We ran DFT (r2SCAN) on an O atom (bonded to 2 In and 1 Zn; 2.77 Å from the defect) at an O vacancy (charge +2; the missing O was bonded to 2 In and 1 Ga; nearest metals In at 2.5 Å, In at 2.6 Å, Ga at 2.6 Å, Ga at 3.2 Å and Zn at 3.2 Å) in amorphous InGaZnO4 (cooled at 3 K/ps) (remark: not checked against measurements; a learned potential made the glass; without the cell's charged background, about 0.2 eV higher per unit of positive charge; with the core hole its sign may differ) and found that its initial-state O 1s core-level shift (CLS) from the mean O binding energy in the defect-free film is -0.05 eV and its initial-state ΔBE(O 1s) vs. the same atom without the defect is 0.31 eV. We ran DFT (r2SCAN) on a silicon dangling bond with three carbon back bonds near the interface between SiO2 and the polar surfaces of 4H-SiC (0.8 Å into the 4H-SiC from interface 1, the Si face, (0001), of 4H-SiC against SiO2, total charge 0, reaction: Si-Cl + H2O → Si-OH + HCl) (remark: one path at one site in one model; an end point may not be fully relaxed; not checked against measurements) and found that its ΔEIS relative to a lone neutral passivated DB and H2O gas is -0.05 eV and its energy of the activated complex (ref. charge-neutral passivated site alone and free H2O) is 1.47 eV. We ran r2SCAN+rVV10//rev-vdW-DF2 on the reaction Ni(dmap)* → Ni(CH3N(CH3)CH2C(CH3)O)* + H* on Ni(111) (dmap: 1-dimethylamino-2-propoxide) (remark: this method puts whole depositions too far uphill) and found that its ΔEr (each adsorbed species calculated separately) is 0.34 eV. We ran r2SCAN+SOC on YCo2B2 in I4/mmm (r2SCAN structure) and found that its (ρ₀λ)_a, constant mean free path is 18.2 ×10⁻¹⁶ Ω m², its ρ₀λ product along c (constant mean free path approximation) is 10.1 ×10⁻¹⁶ Ω m² and its ρ0λ from the directionally averaged conductivity in the constant-mean-free-path approximation is 14.4 ×10⁻¹⁶ Ω m². When an O atom (bonded to 2 In and 1 Ga at 1.85 to 2.24 Å) in amorphous In-Ga-Zn oxide (In:Ga:Zn = 2:1:1) (defect-free, quenched sample 6) is calculated with r2SCAN with semicore states (remark: such values missed their lab check; a learned potential made the glass), the nuclear quadrupole coupling constant C_Q of ¹⁷O is 3.80 MHz. When BBB on the silicon-terminated PtSi(011) surface, Miller index referred to axes b < a < c is calculated with rev-vdW-DF2, the d(B_ads–Si_surf), shortest is 1.90 angstrom, the d(B_ads–Pt_surf), shortest is 2.30 angstrom and the longest B-B bond length in the adsorbate is 1.59 angstrom. We ran ωB97M-V//r2SCAN+rVV10 on the reaction pyrrole → NC4H4* + H* (by N-H scission, opening one of the surface's Si-N bonds) on amorphous Si3N4 with surface densities of 4.3 NH2 and 4.3 NH per nm² (1.16 nm² supercell) (remark: r2SCAN+rVV10 missed its lab check on barriers; a lower path may exist; its edge-sharing tetrahedra may be unusually reactive; one patch of a glass that a learned potential made; the slab has a lower form) and found that its transition-state energy relative to the adsorbed state is 1.60 eV and its energy of the transition state with respect to the separated reactants is 0.79 eV. We ran r2SCAN on r2SCAN+rVV10 geometries on the reaction Si-F + NH3 → Si-NH2 + HF of one molecule with one Si-F bond in fluorosilicate glass (SiOF) with 7% F (modelled as Si36F8O68) (at one 1.58 Å bond picked as typical, with the attacked Si bonded to F at 1.58, O at 1.60, O at 1.62 and O at 1.62 Å, and the leaving F to 1 Si) (remark: barely checked against measurements; the glass is a bond-switching model; probably about 0.2 eV too low, to judge by coupled cluster on molecules) and found that its energy of the activated complex relative to the free gas and the bare glass is 1.10 eV and its reaction barrier measured from the molecule's most stable state beside the bond is 1.34 eV. When gaseous NiS⁺ (quartet, cation of: nickel monosulfide) is calculated with ωB97X-D3(BJ), the Hirshfeld partial charge on nickel is 0.67 e, the Hirshfeld partial charge on sulfur is 0.33 e, the Hirshfeld spin on Ni is 1.31 and the Hirshfeld spin on S is 1.69. When gaseous WCp(CO) (name: carbonyl(cyclopentadienyl)tungsten) is calculated with binary-encounter-Bethe (BEB) theory on Hartree-Fock orbitals with an ωB97M-V threshold (remark: not checked against measurements; Hartree-Fock's electronic state may differ from DFT's; a ground state's spin is unsure), the kiz (Maxwellian, Te = 2 eV) is 1.2e-15 m³/s, the kiz (Maxwellian, Te = 3 eV) is 6.6e-15 m³/s, the kiz (Maxwellian, Te = 5 eV) is 3.2e-14 m³/s and the kiz (Maxwellian, Te = 10 eV) is 1.4e-13 m³/s. We ran PBE0-D3(BJ) on the gas-phase reaction MoCl2 → MoCl + Cl and found that its Mo-Cl bond distance to the departing ligand in the reactant complex is 2.263 angstrom, its total Wiberg-Mayer bond order to the leaving ligand is 0.94, its k_rel (relaxed force constant) of the bond undergoing dissociation is 241 N/m, its net Bader charge on the leaving group in the reactant is -0.58 e and its bond snapping energy (electronic, unrelaxed fragments) is 385 kJ mol⁻¹. We ran harmonic transition-state theory on optB88-vdW//rev-vdW-DF2 on Co(CO)2(a) → Co(CO)(a) + CO(a) at the Si-terminated CoSi2(111) surface (remark: the same calculation in rev-vdW-DF2 missed its lab check on barriers) and found that its log10 k_fwd (s⁻¹) at 200 °C is 12.3, its log10 k_fwd (s⁻¹) at 300 °C is 12.4, its log10 k_fwd (s⁻¹) at 400 °C is 12.4 and its log10 of the site-normalized backward rate constant in s⁻¹ at unit coverages, 300 °C is 8.3.